First-principles data

r²SCAN predicts that tetragonal NbRu2 [I4/mmm] (fixed MoRu2 cell) has a resistivity–mean free path product in the basal plane of 5.917 10⁻¹⁶ Ω m² and a ρ × λ parallel to the c axis of 12.94 10⁻¹⁶ Ω m².
PBEsol gives MoAlSb [I4mm] a resistivity–mean free path product in the basal plane of 80.90 10⁻¹⁶ Ω m², a ρ × λ parallel to the c axis of 62.05 10⁻¹⁶ Ω m², a Hill-averaged Poisson ratio of 0.186, a vL (polycrystal) of 6.317 km/s, a shear sound speed (polycrystalline) of 3.922 km/s and a Debye temperature from elastic constants of 502.3 K.
r²SCAN gives trigonal WVN [P3m1] a resistivity–mean free path product in the basal plane of 6.118 10⁻¹⁶ Ω m² and a ρ × λ parallel to the c axis of 5.136 10⁻¹⁶ Ω m².
PBEsol predicts that B2 RuAl (-2.4% axial strain in the [001] direction) has a resistivity–mean free path product in the basal plane of 5.645 10⁻¹⁶ Ω m², a ρ × λ parallel to the c axis of 5.179 10⁻¹⁶ Ω m², a strain energy per atom of 6.040 meV per atom and a longitudinal stress in uniaxial tension (+) or compression (−) of -6.255 GPa.
r²SCAN gives tetragonal PtLiZn [I4mm] a resistivity–mean free path product in the basal plane of 12.51 10⁻¹⁶ Ω m² and a ρ × λ parallel to the c axis of 9.715 10⁻¹⁶ Ω m².
r²SCAN gives tetragonal LaTi2Ni [P4/mmm] (fixed LaSc2Ni cell) a resistivity–mean free path product in the basal plane of 9.235 10⁻¹⁶ Ω m² and a ρ × λ parallel to the c axis of 13.25 10⁻¹⁶ Ω m².
r²SCAN gives BaAgZn2 [R-3m] a resistivity–mean free path product in the basal plane of 12.42 10⁻¹⁶ Ω m² and a ρ × λ parallel to the c axis of 21.41 10⁻¹⁶ Ω m².
PBEsol gives tetragonal Sc3Au2Rh [P4/mmm] a resistivity–mean free path product in the basal plane of 8.363 10⁻¹⁶ Ω m², a ρ × λ parallel to the c axis of 12.14 10⁻¹⁶ Ω m², a Hill-averaged Poisson ratio of 0.369, a vL (polycrystal) of 4.255 km/s, a shear sound speed (polycrystalline) of 1.938 km/s and a Debye temperature from elastic constants of 248.2 K.
vdW-DF3-opt1 predicts that tetragonal RhNiAl2 [P4/mmm] has a resistivity–mean free path product in the basal plane of 11.69 10⁻¹⁶ Ω m² and a ρ × λ parallel to the c axis of 10.06 10⁻¹⁶ Ω m².
PBEsol gives tetragonal SrCu2SiAs [I4mm] a resistivity–mean free path product in the basal plane of 17.29 10⁻¹⁶ Ω m², a ρ × λ parallel to the c axis of 21.13 10⁻¹⁶ Ω m², a Hill-averaged Poisson ratio of 0.234, a vL (polycrystal) of 5.179 km/s, a shear sound speed (polycrystalline) of 3.051 km/s and a Debye temperature from elastic constants of 388.7 K.
PBEsol gives hexagonal Pd2Cu3In [P-62m] a resistivity–mean free path product in the basal plane of 8.979 10⁻¹⁶ Ω m², a ρ × λ parallel to the c axis of 7.792 10⁻¹⁶ Ω m², a Hill-averaged Poisson ratio of 0.348, a vL (polycrystal) of 4.410 km/s, a shear sound speed (polycrystalline) of 2.127 km/s and a Debye temperature from elastic constants of 294.7 K.
PBEsol predicts that hexagonal BaPtCu [P-6m2] (fixed BaPtZn cell) has a resistivity–mean free path product in the basal plane of 15.10 10⁻¹⁶ Ω m² and a ρ × λ parallel to the c axis of 53.43 10⁻¹⁶ Ω m².
PBEsol gives rhombohedral ScTaC2 [R3m] a resistivity–mean free path product in the basal plane of 36.57 10⁻¹⁶ Ω m² and a ρ × λ parallel to the c axis of 28.73 10⁻¹⁶ Ω m².
PBEsol predicts that tetragonal Ba2In [I4/mcm] has a resistivity–mean free path product in the basal plane of 46.52 10⁻¹⁶ Ω m², a ρ × λ parallel to the c axis of 20.08 10⁻¹⁶ Ω m², a Hill-averaged Poisson ratio of 0.291, a vL (polycrystal) of 2.501 km/s, a shear sound speed (polycrystalline) of 1.358 km/s and a Debye temperature from elastic constants of 126.3 K.
r²SCAN gives rhombohedral CaScS2 [R-3m] a resistivity–mean free path product in the basal plane of 13.75 10⁻¹⁶ Ω m² and a ρ × λ parallel to the c axis of 22.92 10⁻¹⁶ Ω m².
r²SCAN gives tetragonal Y2AgSn [P4/mmm] a resistivity–mean free path product in the basal plane of 12.85 10⁻¹⁶ Ω m² and a ρ × λ parallel to the c axis of 18.45 10⁻¹⁶ Ω m².